crystal	space group	case	functional	result
SrIrPdGa2	I-4m2	recoil-free γ-ray resonance absorption by iridium-193	DFT (r2SCAN)	quadrupole splitting ΔE_Q of Ir 0.43 mm/s; V_zz at the Ir nucleus 2.81 ×10²¹ V/m²; η of the EFG at Ir 0.00
PdCuAgAu	P4mm	recoil-free γ-ray resonance absorption by gold-197	DFT (r2SCAN)	quadrupole splitting ΔE_Q of Au 0.36 mm/s; V_zz at the Au nucleus 3.44 ×10²¹ V/m²; η of the EFG at Au 0.00
Ag2AuSb	I4/mmm	recoil-free γ-ray resonance absorption by gold-197	DFT (r2SCAN)	quadrupole splitting ΔE_Q of Au 0.15 mm/s; V_zz at the Au nucleus 1.44 ×10²¹ V/m²; η of the EFG at Au 0.00
Au2GeTe3	Cmc21	recoil-free γ-ray resonance absorption by gold-197	r2SCAN+rVV10	quadrupole splitting ΔE_Q of Au 0.88 mm/s; V_zz at the Au nucleus 7.91 ×10²¹ V/m²; η of the EFG at Au 0.54
Ag5AuF8	I-4	197Au Mössbauer spectrum	DFT (r2SCAN)	quadrupole splitting ΔE_Q of Au -2.31 mm/s; V_zz at the Au nucleus -21.8 ×10²¹ V/m²; η of the EFG at Au 0.00
NbMoRhIr	Pmmm	recoil-free γ-ray resonance absorption by iridium-193	DFT (r2SCAN)	quadrupole splitting ΔE_Q of Ir -0.36 mm/s; V_zz at the Ir nucleus -2.25 ×10²¹ V/m²; η of the EFG at Ir 0.52
Zr3MnIr2	P4/mmm	193Ir Mössbauer spectrum	DFT (r2SCAN)	quadrupole splitting ΔE_Q of Ir -1.63 mm/s; V_zz at the Ir nucleus -10.6 ×10²¹ V/m²; η of the EFG at Ir 0.00
Ca2Pd4AuSb3	P-4m2	197Au Mössbauer spectrum	DFT (r2SCAN)	quadrupole splitting ΔE_Q of Au 0.87 mm/s; V_zz at the Au nucleus 8.18 ×10²¹ V/m²; η of the EFG at Au 0.00